ordered LaCo2Si0.5Ge0.5N (Amm2, no. 38) / GGA-PBEsol / density of states within about 0.4 eV of the Fermi level: 0.796 states/eV per atom / spin polarisation near the Fermi level: 6.32 % / shear modulus (Hill average): 77.64 GPa / Young's modulus (Hill average): 201.2 GPa / highest zone-centre vibration of the computed cell: 754.0 cm⁻¹ / largest spin moment on one atom: 0.335 μB
CuScY (I4mm, no. 107), (110)-oriented surface, 11.7 Å film / SOGGA (remark: doubtful: it includes the strain energy of another functional's geometry) / surface energy: 1.2 J/m2
Al5As4N (Cm, no. 8), neutral arsenic on the aluminum site (site 2 of 5), 50-atom cell / HSE06 hybrid DFT / calculated widest gap near the Fermi level: 0.652 eV
ZnAl2Te4 (I-4), Fe substituting for Zn, 1 in 5 / DD-PBE0 / calculated widest gap near the Fermi level: 1.740 eV / calculated gap between filled and empty levels: 1.740 eV / net spin moment of the cell: 4 μB / largest spin moment on one atom: 3.399 μB
Cd6SSeTe4 (Cm, no. 8) / GGA-PBEsol / hole mass (harmonic mean over directions): 0.165 m_e / energy of mixing from Cd6S5Se and Cd6Te5Se in the Cm structure: 10.81 meV/atom
LuFe4Ge2, (100) film, about 10 Å thick, with Sn for the outermost Ge / GGA-PBEsol / net magnetic moment: 0.7 μB/atom
LaRhSn (P-62m, no. 189), (10-10)-oriented surface, 12.8 Å film / HSE06 hybrid DFT / work function: 2.7 eV
Al2GeS (I-42d, no. 122), (110)-oriented surface, 9.9 Å film / EV93 / ionization energy: 4.7 eV
AgS6Ti3 (R-3, no. 148), (11-20)-oriented surface, 5.8 Å film / DFT-LDA / work function: 5.2 eV
monoclinic Ni3Se4, (001)-oriented surface, 10.5 Å film / r2SCAN meta-GGA / mean distance to the nearest neighbour: 2.314 Å / distance between the film's outermost nuclei: 9.918 Å / shortest distance between two atoms: 2.250 Å
HfO8Ti2V, film with its surfaces parallel to the (001) planes, about 10 Å thick (on the ordered crystal's own axes), with S for the outermost O / HISS / largest spin moment on one atom: 1.593 μB
CoGaMn (I4mm, no. 107), (100)-oriented surface, 7.4 Å film / r2SCAN meta-GGA / work function: 3.8 eV
AuBaSn, film with its surfaces parallel to the (100) planes, about 10 Å thick (on the ordered crystal's own axes) / MS-PBEl / work function: 2.9 eV
In3O6SnTi2 (C2/m, no. 12) / MACE-MPA-0 (machine-learned potential) / highest zone-centre vibration of the computed cell: 479.6 cm⁻¹ / energy of mixing from InSnO2 and InTiO2 in the R-3m structure: -31.08 meV/atom
CsPS3 (Immm, no. 71), neutral vacancy on the sulfur sublattice (4-fold site), 40-atom cell, from the pure elements / r2SCAN meta-GGA / formation energy: 1.0 eV
trigonal BiO4P, antimony substituting for phosphorus, 1 in 6 / GGA-PBEsol / substitution energy: 5.2 eV